DFT results

compound  system  method  remark  r(Mo–O) for the bond formed, product structure [Å]
amorphous MoO3 with 4.1 OH/nm² (model of the native oxide on Mo)  reaction OH* + BuPO3H2 → O2P(OH)Bu* + H2O (BuPO3H2 = butylphosphonic acid), 1.46 nm² cell  r2SCAN+rVV10  one patch of a glass that a learned potential made; the path is probably at a poor site  1.89
a-TiO2 (4.1 OH/nm²)  reaction O-H* + MoOCl4 → O-MoOCl3* + HCl, 1.46 nm² cell  r2SCAN+rVV10  one patch of a glass that a learned potential made  1.76
a-HfO2 (6.7 OH/nm²)  reaction Mo(CO)6 → Mo(CO)5* + CO, 1.19 nm² cell  r2SCAN+rVV10  one patch of a glass that a learned potential made  2.29
a-SiO2 (4.1 OH/nm²)  reaction Mo(CO)6 → Mo(CO)5* + CO, 1.45 nm² cell  r2SCAN+rVV10  one patch of a glass that a learned potential made; the slab has a lower form  2.44